At the PBEsol level, ScNiBi in F-43m (on the lattice of YNiBi) shows a theoretical minimum direct energy gap of 0.431 eV.
According to HSE06@PBE, Ag2CO3 (silver carbonate) in C2/m, No. 12 has a theoretical minimum direct energy gap of 1.882 eV.
At the HSE06@PBE level, α-sodium aluminate ((0001)-plane biaxial strain: -2.4%) shows a theoretical minimum direct energy gap of 6.716 eV.
According to HSE06, Au4V2O7 in P-3m1, No. 164 (lattice fixed to that of Tl4V2O7) has a theoretical minimum direct energy gap of 1.220 eV.
At the PBE level, ScAlN2 in P4/mmm, No. 123 ((100)-plane biaxial strain: +2.4%) shows a theoretical minimum direct energy gap of 0.628 eV.
According to mBJ, Sr4N2O in I4/mmm has a theoretical minimum direct energy gap of 0.976 eV.
At the HSE06@PBE level, BaTeSe in Fmmm, No. 69 ((010)-plane biaxial strain: +1%, cell clamped out of plane) shows a theoretical minimum direct energy gap of 1.797 eV.
At the GW (G₀W₀@LDA) level, RbCl (rubidium chloride) in Pm-3m, No. 221 ((110)-plane biaxial strain: -0.5%) shows a theoretical minimum direct energy gap of 7.849 eV. As measured, unstrained RbCl (Fm-3m) has a band gap of 8.3 eV.
According to LAK, Ga5P2As2Sb in R3m has a theoretical minimum direct energy gap of 0.300 eV.
At the LDA level, BaHI (barium hydride iodide) in P4/nmm, No. 129 (sheared by +3.38% between the [100] and [001] axes) shows a theoretical minimum direct energy gap of 2.199 eV.
According to HSE06@PBE, RbTlBi2O4 in C2, No. 5 (+2% axial strain in the [100] direction) has a theoretical minimum direct energy gap of 3.182 eV.
At the HSE06@PBE level, CaC2-type strontium carbide (+3% uniaxial deformation along [001], cell otherwise fixed) shows a theoretical minimum direct energy gap of 3.732 eV.